Computed values

hexagonal BiNiLa (P6_3/mmc, #194) was studied in r2SCAN, where its unit-cell edge length a equals 4.512 angstrom and its lattice parameter c equals 17.05 angstrom.
Ir substituting for Si (site 1 of 2) in SiO2 (Ibam) (16.7% Ir) was studied in PBEsol, where its total magnetic moment per cell equals 1 Bohr magnetons and its largest local magnetic moment (spin contribution) equals 0.439 Bohr magnetons.
A neutral zinc-on-copper antisite (Zn(Cu)) (site 2 of 2) in orthorhombic Al3ZnCu4 (Pmma, #51) (32-atom simulation cell) was studied in r²SCAN+D3(BJ)-ATM, where its DOS near EF (about ±0.4 eV) equals 0.188 states/eV per atom.
A phosphorus-for-arsenic substitution (P(As)) (next to 1 As and 3 Pd) in rhombohedral Pd3IrAs8 (R-3, #148) (on 1 of 16 sublattice sites) was studied in r2SCAN, where its unit-cell edge length a equals 8.431 angstrom, its lattice parameter c equals 10.50 angstrom, its ⟨dNN⟩ (dopant site, 4-fold coordination) equals 2.413 angstrom and its relative change in volume per atom equals -0.812 %.
Within r2SCAN, tetragonal CuMgBaAs2 (I-4m2, #119) is found to have a formation energy of -0.82 eV/atom.
The (010) facet of monoclinic Ga2Ni4La2Ca (C2/m, #12) (4.1 Å thin film) was studied in PBEsol, where its electron work function equals 2.74 eV.
monoclinic Y4SrSe5 (C2/m, #12) was studied in r2SCAN, where its DOS near EF (about ±0.2 eV) equals 0.396 states/eV per atom.
A neutral Cu vacancy in FrCuCl3 (C2/c) (30-atom cell, from the pure elements) was studied in PBEsol (remark: doubtful), where its E_form equals 2.10 eV.